[LAK on r2SCAN geometries] amorphous In-Ga-Zn-O (In:Ga:Zn = 1:1:4), Ga atom (neighbours O at 1.83, 1.85 and 1.87 Å; H at 1.61 Å; nearest metal Zn at 3.02 Å; 1.61 Å from the defect) at an O vacancy holding one H (charge +1; as H on metal; the missing O was bonded to 2 Ga and 2 Zn; nearest metals Ga at 1.8 Å, Ga at 1.9 Å, Zn at 2.5 Å, Zn at 2.7 Å and Zn at 3.3 Å) (remark: such values missed their lab check; a learned potential made the glass; includes a lasting rearrangement of the glass): ⁷¹Ga QCC (C_Q) = 9.7 MHz, electric field gradient asymmetry parameter = 0.64
[rev-vdW-DF2] H/Si(100)-(2×1) at 1 ML coverage (one H on each dimerized Si), band of the symmetric C-H stretch of CH2 bonded to two C (one mode per cell) at the reacting site after the step Si-H* + Ru(EtCp)(dmpd) → Si-Ru(EtCp)* + Hdmpd (dmpd = 2,4-dimethylpentadienyl), cell area 1.2 nm² (remark: not checked against measurements; the product may have lower forms): per-cell infrared absorption intensity for light polarized normal to the surface = 15 km/mol
[LAK on r2SCAN geometries] a-In-Zn-O (cation ratio In:Zn = 1:5), O atom (bonded to 4 Zn; 2.66 Å from the defect) at interstitial H (charge +1; as a hydroxyl; nearest metals Zn at 2.4 Å, Zn at 2.4 Å, Zn at 2.5 Å, In at 2.7 Å and Zn at 2.7 Å) (remark: such values missed their lab check; a learned potential made the glass): oxygen-17 quadrupolar coupling C_Q = 2.44 MHz
[DFT (r2SCAN)] Cl diffusion along the coincident-site Mo(110)/TaN(0001) heterointerface (Ta-terminated, WC-type TaN), 15:14 coincidence cell, rotation angle 0.4°, TaN strained by 1.4% and -0.7% (remark: this method missed its lab check; an idealized interface): ΔE for moving the solute from its most stable bulk Mo site to the segregation site (negative = downhill) = -0.66 eV
[rev-vdW-DF2//r2SCAN+rVV10] bare (110) surface of GaP, etch step *PH2 + *PH → *P + PH3(g) (PH3 forming from PH2 and a neighbouring PH; once the site has reacted with 3 HCl), 1.25 nm² surface cell (remark: not checked against measurements; the initial surface may have a lower form; the product's form varies between like surfaces): reverse activation energy relative to the adsorbed products = 0.59 eV
[RPBE//rev-vdW-DF2] reaction cyclo[CH(SiCl3)CHCHCHCH]* → (Cp)* + SiCl3* on Si/Ti-terminated Ti5Si3(0001) (remark: the program warned about an electronic state; only an estimate, as no saddle converged; further bonds break past the saddle): activation barrier relative to the adsorbed reactant = 0.74 eV, energy of the activated complex relative to the reactant in the gas phase = 0.21 eV
[ωB97M-V/SMD//B3LYP-D4 with no outer waters] aqueous-phase addition reaction [MoO4]²⁻ + C7H6O3 → [MoO3(C7H4O3)(H2O)]²⁻, ligand, in any protonation state: salicylate (remark: not checked against measurements, and ωB97M-V/SMD's mean absolute error on binding constants is 9.3 log units): log K at 25 °C = 0.0, standard Gibbs energy of reaction (ΔrG°) at 25 °C = 0.0 kJ mol⁻¹
[ωB97M-V//r2SCAN+rVV10] α-cristobalite SiO2(101) with 4.9 single silanols per nm², reaction O-Fe(C5H5)* + N2H4 → O-Fe(NHNH2)* + CpH (co-reactant's ligand exchange; following O-H* + FeCp2 → O-Fe(C5H5)* + CpH; the grafted Fe is bonded to one O and one OH of the surface), 1.63 nm² cell (remark: not checked against measurements): adsorption energy of the reactant before it reacts (negative values mean binding) = -1.02 eV, reaction energy from separated reactants to separated products = 0.77 eV, reaction energy ΔE, separated reactants → separated products, at the most favorable site found = 0.56 eV, energy of the adsorbed products relative to the separated reactants, before desorption = 0.23 eV, desorption energy E_des (gaseous product) = 0.54 eV
[HSE06 on r2SCAN geometries] a-Ga-Zn-O (cation ratio Ga:Zn = 1:5), O atom (bonded to 1 Ga and 3 Zn; 3.58 Å from the defect) at interstitial H (charge -1; as H on metal; nearest metals Zn at 1.6 Å, Zn at 1.8 Å, Zn at 3.0 Å, Zn at 3.0 Å and Zn at 3.2 Å) (remark: such values missed their lab check; a learned potential made the glass; usually not the lowest form at this charge): oxygen-17 quadrupolar coupling C_Q = 2.96 MHz
[PBEsol on r2SCAN geometries] TiSi2 (Cmcm), tantalum-on-silicon substitution, most stable of the symmetry-inequivalent sites (remark: not checked against measurements): solution energy of Ta relative to bulk Ta and bulk Si = 1.41 eV
[rev-vdW-DF2] H diffusion toward the bulk at the Mo/Si-terminated (110) face of MoSi2 in its tetragonal form, 9.3 H/nm² (5/cell), weakest-bound adatom, surface → subsurface (≤ 2.15 Å deep), most stable site of each, rest on the surface (remark: not checked against measurements; metastable, as a structure with two adatoms bonded lies lower): ZPE-uncorrected overall barrier = 1.29 eV, zero-point energy correction to the barrier = -0.02 eV, pre-exponential factor at 300 °C = 9.1e+12 s⁻¹
[ωB97X-D3(BJ)] the transition state of the gas-phase abstraction ZrF4 + SiCl3 → ZrF3 + SiCl3F, doublet path: magnitude of the imaginary vibrational frequency = 112 cm-1, zirconium–chlorine interatomic distance (shorter additional reactant–reactant bond) = 2.66 Å, Zr–Cl Mayer bond order (shorter extra bond linking the reactants) = 0.42, r(Zr-Cl) for the longer additional inter-reactant bond = 2.71 Å, Mayer BO (Zr-Cl, longer additional reactant–reactant bond) = 0.39, Hirshfeld charge of the first reactant fragment = -0.12 e
[rev-vdW-DF2 with HSE06 band edges] polar orthorhombic HfO2 (Pca21), interstitial manganese, chemical potentials referenced to the elemental phases (remark: a lower state may be missing; not checked against measurements): energy of defect formation with the Fermi level at the gap centre = 3.50 eV, most stable charge state with the Fermi level at midgap = 2 e
[hybrid DFT (HSE06)] C vacancy with added 3 H near the interface of nitrided SiO2 on the polar faces of 4H-SiC, interface 1 of nitrided SiO2 on Si-face 4H-SiC (0001), 3.8 Å into the 4H-SiC (remark: one site in one model): net spin polarization N↑ − N↓ in charge state 0 = 1 μB, Hirshfeld spin population of the most spin-polarized atom, Si, charge state 0 = 0.18 μB
[r2SCAN with semicore states] amorphous In-Ga-Zn-O (In:Ga:Zn = 3:2:1), O atom (bonded to 3 In and 1 Zn at 2.11 to 2.37 Å), non-defective cell, melt-quench realization 4 (remark: such values missed their lab check; a learned potential made the glass): oxygen-17 quadrupolar coupling C_Q = 5.32 MHz
[r2SCAN+rVV10] amorphous-phase HfF4, ligand transfer F* + CCl4 → Cl* + CFCl3, which hands Cl to a top Hf atom (originally bonded to 6 F), 1.39 nm² surface cell (remark: one site of one small amorphous model; the saddle may be that of another motion): change in zero-point energy from the adsorbed state to the transition state = 0.00 eV, zero-point energy correction to the transition-state energy, relative to the separated reactants = 0.03 eV
[DD-PBE0 on HSE06 geometries] monoclinic ZrO2 (P21/c), Rh on Zr's site, charge +2, spin 3/2, about C1 symmetry, nucleus: O with 3 Zr at 2.06 to 2.14 Å, 5.25 Å from the atom with the most spin (remark: a lower, rearranged state exists): Fermi contact hyperfine coupling a_iso of ¹⁷O = -2.51 MHz, anisotropic part b of the ¹⁷O hyperfine interaction (A∥ = a_iso + 2b) = -3.49 MHz, Voronoi spin population of the atom = 0.062 electrons
[harmonic transition-state theory on RPBE//rev-vdW-DF2] decomposition step of surface-bound cyclic C(CH3)CH2CH2CH2CH2 to cyclic C(CH3)CH2CH2CH2CH plus adsorbed H on Ir(100): decadic logarithm of the forward rate coefficient in s⁻¹ at 200 °C = 10.2, decadic logarithm of the forward rate coefficient in s⁻¹ at 300 °C = 10.7, decadic logarithm of the forward rate coefficient in s⁻¹ at 400 °C = 11.0, base-10 logarithm of the per-site reverse rate constant in s⁻¹ at 300 °C and unit coverages = 5.5
[PBEsol on HSE06 geometries] 4H-SiC (P63mc), Mg on Si's site next to Sc on Si's site, 4H polytype, charge +1, spin 2, on the hexagonal site of Si and the quasi-cubic site of Si, about Cs symmetry, nucleus: C with 3 Si at 1.86 to 1.88 Å and 1 Sc at 2.16 Å, with the most spin (remark: the ground state is unsure; not a gapped ground state in this method): carbon-13 contact hyperfine coupling = 9.46 MHz, dipolar ¹³C hyperfine coupling constant T (A∥ = a_iso + 2T) = 9.69 MHz, Voronoi spin population of the atom = 0.413 electrons
[DFT (PBEsol)] planar-constrained hexagonal h-ZnO doped with In on 8.33% of cation sites and charge-balanced by 4.17% cation vacancies, unstressed, disorder represented by a single Zn42In4O48 quasirandom cell (remark: not checked against measurements): lattice constant a = 3.437 Å, lattice parameter c = 4.516 Å
[PBEsol ΔSCF on r2SCAN geometries] beta-Ga2O3 (C2/m), K on Ga's site, charge -2, on the Ga site with 6 O at 1.94 to 2.07 Å, atom: Ga with 4 O at 1.76 to 1.87 Å, 3.4 Å from the defect (remark: such values missed their lab check, which had only other elements): Ga 2p binding energy shift with respect to the corresponding site in the pristine bulk = -0.88 eV, ΔEB(Ga 2p) relative to the perfect-crystal Ga site average = -0.81 eV
[DFT (r2SCAN)] amorphous Ga-Zn oxide (Ga:Zn = 1:1), O atom (bonded to 2 Ga and 1 Zn; 2.92 Å from the defect) at an O vacancy holding one H (charge -1; as H on metal; the missing O was bonded to 2 Ga and 1 Zn; nearest metals Ga at 1.2 Å, Ga at 1.7 Å, Zn at 2.7 Å, Ga at 3.5 Å and Zn at 3.6 Å) (remark: such values missed their lab check; a learned potential made the glass; metals trap two of the electrons): oxygen-17 quadrupolar coupling C_Q = 4.63 MHz, electric field gradient asymmetry parameter = 0.29
[DFT (PBEsol)] Ru(0001)-(2×2)-O (hcp hollow, 1/4 ML), band of the C-C stretch of CH bonded to two C and Ru (mixed with the bend of CH bonded to two C and Ru; the 2nd highest in wavenumber of 4 such; 2 modes per cell) at the reacting site after the step RuCp2 → Ru(C5H5)* + C5H5*, cell area 1.0 nm² (remark: the product may have lower forms): d_avg of the bonds involved in the stretching mode = 1.455 Å
[RPBE] Si dangling bond back-bonded to two Si and one O near the HfSiO4/Si(001) interface, 0.6 Å into the Si from interface 2, the lower (001) face of Si against HfSiO4, total charge 0, reaction: Si• + H2S → Si-SH + H (remark: one path at one site in one model; the bonds that change differ from those named; the released atom ends up bonded, not free; not checked against measurements): ETS − EFS = 0.68 eV